ordered MnSe₀.₅Te₀.₅ (space group P6̄m2), (112̄0)-plane biaxial strain: -1% by BLYP → net magnetization 0.0 Bohr magnetons per atom
SrCo₂P₂ (space group I4/mmm), +0.8% [001] uniaxial strain by DFT-PBEsol → net magnetization 0.1 Bohr magnetons per atom
Rb₃Mn₂F₉ (space group P6₃/mmc) by PBE+U → net magnetization 0.6 Bohr magnetons per atom
NaCoTiO₄ (space group Pnma) by DFT (r2SCAN) → net magnetization 0.0 Bohr magnetons per atom
MnFe₄Co₃ (space group Pm), uniaxial ε_[001] = -1.5%, ε⊥ = 0 by DFT-PBE → net magnetization 2.1 Bohr magnetons per atom
RbCoMnF₆ (space group C2/m) by PBE+U → net magnetization 0.3 Bohr magnetons per atom
SrCrNiO4 (space group Pmmn) by DFT (r2SCAN) → net magnetization 0.4 Bohr magnetons per atom
TiTaO₄ (space group Pnc2) by DFT-PBE → net magnetization 0.2 Bohr magnetons per atom
Co4NiGe (space group P-6m2) by DFT (LDA) → net magnetization 0.8 Bohr magnetons per atom
HfZrVSe₆ (space group P3m1) by DFT-PBEsol → net magnetization 0.2 Bohr magnetons per atom
Tl₂VCS (space group P6̄m2) by DFT (LDA) → net magnetization 0.0 Bohr magnetons per atom
Fe₄Pt₅Ni₇ (space group P4̄m2), under +3% shear between [100] and [001] by DFT-PBEsol → net magnetization 1.2 Bohr magnetons per atom
CoAgAl (space group P3m1), (0001)-plane biaxial strain: +1.6% by DFT (r2SCAN) → net magnetization 0.5 Bohr magnetons per atom
Gd₂RuMnO₆ (space group Fm3̄m), constrained to the La₂RuMnO₆ lattice by DFT (LDA) → net magnetization 1.8 Bohr magnetons per atom
RuCoNi₂ (space group F4̄3m) by DFT-PBE (remark: doubtful) → net magnetization 1.1 Bohr magnetons per atom
Cr2SeTe (space group Amm2), -1.5% biaxial strain in the (100) plane by DFT (LDA) → net magnetization 0.0 Bohr magnetons per atom